Computed values

Within r2SCAN+U, FeP2O7 [P21/m] is found to have a magnetic moment of 0.60 μB per atom. AgYOTe [P4/nmm] was studied in DFT-r2SCAN, where its average self-force constant of Ag equals 55 N/m, its average self-force constant of Y equals 166 N/m, its average self-force constant of O equals 155 N/m and its average self-force constant of Te equals 81 N/m. SrGeRuO5 [C2/c] (at 300 K) was studied in DFT-r2SCAN, where its lattice thermal conductivity κ_L of an individual 100 nm crystallite along the a axis equals 4.0 W/m·K, its phonon thermal conductivity in the b direction inside one 100 nm grain equals 3.5 W/m·K and its lattice thermal conductivity along the c axis within a single 100 nm grain equals 3.6 W/m·K. Within r2SCAN+rVV10, MnKAs [P4/nmm] is found to have a 1D u_rms(K) at 0 K of 0.061 angstrom, a 1D u_rms(Mn) at 0 K of 0.047 angstrom and a 1D u_rms(As) at 0 K of 0.043 angstrom. In2SrO4 [Pnma] was studied in DFT-r2SCAN, where its high-frequency dielectric constant equals 4.19, its ionic dielectric constant equals 9.09, its n equals 2.05, its double refraction equals 0.047, its normal-incidence reflectivity from ε_∞ equals 0.118 and its electronic polarizability α_e equals 11.4 Å³ per formula unit. Within DFT-r2SCAN, Ga2Al2GeO8 [C2/m] is found to have a high-frequency dielectric constant of 3.31, an ionic dielectric constant of 5.67, a n of 1.82, a double refraction of 0.061, a normal-incidence reflectivity from ε_∞ of 0.085 and an electronic polarizability α_e of 13.9 Å³ per formula unit. InSb2S4Cl [C2/m] was studied in r2SCAN+rVV10, where its average In vibrational frequency ω_av equals 118 cm-1, its average Sb vibrational frequency ω_av equals 104 cm-1, its average S vibrational frequency ω_av equals 232 cm-1 and its average Cl vibrational frequency ω_av equals 141 cm-1. Nd2BaO4 [Pnma] (at 300 K) was studied in DFT-r2SCAN, where its median velocity of phonons carrying heat along the best-conducting direction equals 1.8 km s⁻¹ and its median τ of heat-carrying phonons along the κ_max direction equals 4.3 ps. Within r2SCAN+rVV10 and r2SCAN, Sn2HgMgP4 [I-4] (remark: signs depend on the cell's orientation) is found to have an e14 of 0.14 C m⁻², an e15 of 0.02 C m⁻², an e31 of 0.02 C m⁻² and an e36 of 0.08 C m⁻². Within DFT-r2SCAN, half-Heusler ZnLiAs [F-43m] (remark: without LO-TO splitting) is found to have a maximum zone-center phonon frequency (no LO-TO splitting) of 333 cm-1. Within DFT-r2SCAN, RhIn7GeO8 [F-43m] is found to have a Fröhlich polaron constant α of conduction electrons of 0.622, an e⁻ polaron binding energy of 32 meV, a polaron mass for electrons of 0.20 m_0, a dimensionless Fröhlich hole–phonon coupling constant of 3.69, a hole polaron binding energy of 198 meV and a polaronic hole mass of 19 m_0. Within DFT-r2SCAN, Ca2Mg2As2O [I4/mmm] is found to have a largest phonon frequency in the Brillouin zone of 468 cm-1, a highest LO phonon frequency at Γ of 468 cm-1, a first moment of the normalized phonon density of states of 221 cm-1, a Debye temp. (from avg. phonon frequency) of 424 K, a largest phonon band gap of 0 cm-1 and a vibrational energy at 0 K of 41.1 meV per atom.